Computed values

Formula; Space group; Method; ΔE_mix vs. P3m1 Ga₂AsSb and P3m1 Al₂AsSb [meV atom⁻¹]
AlGaAsSb; Pm; PBEsol; 4.232
Al₃GaAs₂Sb₂; P3m1, no. 156; PBEsol; 3.240